Computed values

Within r2SCAN on HSE06 geometries, a Se substitutional (Se<sub>C</sub>) in cubic diamond (C) (charge +1, spin 1/2, about Cs symmetry, nucleus: C with 4 C at 1.52 to 1.56 Å, 2.46 Å from the atom with the most spin) (remark: in a test radical the isotropic part was over 25% off the all-electron value) is found to have an A<sub>iso</sub>(¹³C) of 43.6 MHz and a dipolar part of the ¹³C hyperfine interaction, (A∥ − A<sub>iso</sub>)/2 of 0.62 MHz. Within r2SCAN on HSE06 geometries, a Si interstitial (Si<sub>i</sub>) in 3C-CSi (3C polytype, charge +3, spin 1/2, about C3v symmetry, nucleus: C with 5 Si at 1.82 to 2.02 Å, 1.82 Å from the atom with the most spin) (remark: the cell is far too small for this state; in a test radical the isotropic part was over 25% off the all-electron value) is found to have an A<sub>iso</sub>(¹³C) of 63.7 MHz and a dipolar part of the ¹³C hyperfine interaction, (A∥ − A<sub>iso</sub>)/2 of 0.13 MHz.